Calculated properties

r²SCAN+SOC predicts that HfCo2Cu (P4/mmm) has a DOS within ~0.2 eV of EF of 0.416 states/eV per atom, a largest on-site spin moment of 0.725 Bohr magnetons and a largest magnitude of the atomic orbital moment μL of 0.032 Bohr magnetons.

LDA predicts that CaCu₂Sn₂ (C2/m, No. 12) (-0.5% uniaxial strain along [001]) has a DOS within ~0.2 eV of EF of 0.366 states/eV per atom.

HSE12s predicts that Ti2ZnN (R-3m) has a DOS within ~0.2 eV of EF of 0.430 states/eV per atom and a mean Fermi velocity ⟨vF⟩ of 3.931 10⁵ m/s.

optB86b-vdW gives NbW₂CN₂ (Cm, No. 8) a DOS within ~0.2 eV of EF of 0.312 states/eV per atom.

LDA predicts that Au₃Pt (I4/mmm, No. 139) has a DOS within ~0.2 eV of EF of 0.329 states/eV per atom and a mean Fermi velocity ⟨vF⟩ of 8.915 10⁵ m/s.

WC gives TiMoN (Imma) a DOS within ~0.2 eV of EF of 0.622 states/eV per atom.

LDA (VWN) gives ZrCoNi₄ (F4̄3m, No. 216) (at 2.5 GPa) a DOS within ~0.2 eV of EF of 1.409 states/eV per atom, a spin polarization near EF of -58.52 % and a largest on-site spin moment of 1.535 Bohr magnetons.

r²SCAN+D3(BJ) gives Zr₃Ti₃Ge₂As (P6̄2m, No. 189) (+2% biaxial strain in the (0001) plane) a DOS within ~0.2 eV of EF of 0.360 states/eV per atom and a mean in-plane stress σ∥ (positive = tensile) of 4.553 GPa.

AM05 predicts that PdNiSn (P4₂/mmc, No. 131) has a DOS within ~0.2 eV of EF of 0.555 states/eV per atom.

GGA-PBEsol gives TiRhAl₂ (P6̄m2, No. 187) (on the lattice of TiAgAl2) a DOS within ~0.2 eV of EF of 0.871 states/eV per atom and a mean Fermi velocity ⟨vF⟩ of 2.994 10⁵ m/s.

r²SCAN predicts that rutile vanadium dioxide (P4₂/mnm, No. 136) (at 2.5 GPa) has a DOS within ~0.2 eV of EF of 0.445 states/eV per atom, a spin polarization near EF of 100 % and a largest on-site spin moment of 0.954 Bohr magnetons.

GGA-PBEsol predicts that SrLaCu₂As₂ (P3̄m1, No. 164) has a DOS within ~0.2 eV of EF of 0.348 states/eV per atom, a Hill shear modulus of 50.18 GPa, a VRH-averaged elastic modulus E of 124.0 GPa, an elastic stiffness c11 of 169.6 GPa, an elastic stiffness c12 of 52.32 GPa and an elastic stiffness c13 of 41.63 GPa.

LDA (VWN) gives YCo₂P₂ (I4/mmm, No. 139) a DOS within ~0.2 eV of EF of 0.567 states/eV per atom, a spin polarization near EF of -17.44 % and a largest on-site spin moment of 0.598 Bohr magnetons.

GGA-PBEsol gives HfPdAgGa (F4̄3m, No. 216) (on the lattice of HfPdCuGa) a DOS within ~0.2 eV of EF of 0.331 states/eV per atom, a mean Fermi velocity ⟨vF⟩ of 5.584 10⁵ m/s, a ħω_p (directional average) of 4.291 eV and an orientationally averaged ρλ figure of merit of 15.68 10⁻¹⁶ Ω m².

SCAN+rVV10 predicts that MoO2I2 (C2/c) has a DOS within ~0.2 eV of EF of 0.147 states/eV per atom.

GGA-PBEsol gives ZrTiLiIn (P4mm) a DOS within ~0.2 eV of EF of 0.539 states/eV per atom, a Hill shear modulus of 37.98 GPa, a VRH-averaged elastic modulus E of 99.19 GPa, an elastic stiffness c11 of 108.0 GPa, an elastic stiffness c12 of 68.54 GPa and an elastic stiffness c13 of 74.92 GPa.